S-containing symmetric tilt CSL boundary Σ13 (320)[001] in fcc-Cu, Cu-site substitution, solute areal density 1.45 nm⁻² | LAK + Landauer transport (remark: the same calculation in r2SCAN missed its lab check on pure metals' clean boundaries; may not be converged) | Δγ_GB (specific resistance change from the clean GB) 0.219 fΩ m² | resistance-area product 0.339 fΩ m² | mean electron reflectivity 28.3 % | areal Landauer conductance 0.8331 ×10¹⁵ S/m²
bcc Mo Σ23 asymmetric GB (40.5°, (5 -14 3)/(-5 -13 6)) with an interstitial C atom, site at rank 17 of 82 in descending stability according to a machine-learned interatomic potential, solute atoms per area 0.66 nm⁻² | LAK + Landauer transport (remark: the same calculation in r2SCAN missed its lab check on pure metals' clean boundaries) | Δγ_GB (specific resistance change from the clean GB) 0.074 fΩ m² | resistance-area product 1.05 fΩ m² | mean electron reflectivity seen from the (5 -14 3) grain 55.5 % | mean electron reflectivity seen from the (-5 -13 6) grain 54.8 % | areal Landauer conductance 0.5257 ×10¹⁵ S/m²
Ti at the Σ7 [0001] symmetric tilt grain boundary with (21-30) boundary plane in hcp Ru, Ru-site substitution, solute areal density 3.28 nm⁻² | r²SCAN + Landauer transport (remark: this method missed its lab check on pure metals' clean boundaries; may not be converged) | Δγ_GB (specific resistance change from the clean GB) 0.118 fΩ m² | resistance-area product 0.694 fΩ m² | mean electron reflectivity 50.4 % | areal Landauer conductance 0.7264 ×10¹⁵ S/m²
N at the Σ5 (210)[001] symmetric tilt grain boundary in fcc Rh, interstitial, 3.1 solute atoms per nm² | LAK + Landauer transport (remark: the same calculation in r2SCAN missed its lab check on pure metals' clean boundaries) | Δγ_GB (specific resistance change from the clean GB) 0.089 fΩ m² | resistance-area product 0.391 fΩ m² | mean electron reflectivity 48.1 % | areal Landauer conductance 1.231 ×10¹⁵ S/m²
interstitial O at the Σ7 (321)[-111] symmetric tilt grain boundary in CsCl-type NiAl, 1.09 at/nm² of solute | PBEsol + Landauer transport (remark: the same calculation in r2SCAN missed its lab check on pure metals' clean boundaries; the solute changed the boundary's structure; may not be converged) | Δγ_GB (specific resistance change from the clean GB) -0.085 fΩ m² | resistance-area product 0.624 fΩ m² | mean electron reflectivity 39.6 % | areal Landauer conductance 0.6338 ×10¹⁵ S/m²
C occupying an interstitial site at the CsCl-type RuAl Σ5 (210)/[001] symmetric tilt grain boundary, 0.84 at/nm² of solute | LAK + Landauer transport (remark: the same calculation in r2SCAN missed its lab check on pure metals' clean boundaries; may not be converged) | Δγ_GB (specific resistance change from the clean GB) 0.2 fΩ m² | resistance-area product 2.15 fΩ m² | mean electron reflectivity 74.1 % | areal Landauer conductance 0.3443 ×10¹⁵ S/m²